Calculations on aqueous [Ga(C7H4O3)(H2O)4]⁺ (octahedral, singlet, ligand bound by 1 carboxyl O and 1 phenolic O; ligand, in any protonation state: salicylate) with ωB97M-V/SMD//B3LYP-D4 with no outer waters yield an IAO partial charge of Ga of 1.35 e, an intrinsic atomic orbital charge on the salicylate ligand of -1.27 e, a mean q_IAO per H₂O ligand of 0.23 e and an IAO charge on the most positive H of 0.451 e.
With ωB97M-V/SMD//B3LYP-D4 with no outer waters, we obtain for [Ga(C8H4O4)(H2O)4]+ (solvent: water) (octahedral, singlet, ligand bound by 2 carboxyl O; ligand, in any protonation state: phthalate) an IAO partial charge of Ga of 1.35 e, an intrinsic atomic orbital charge on the phthalate ligand of -1.30 e, a mean q_IAO per H₂O ligand of 0.24 e and an IAO charge on the most positive H of 0.452 e.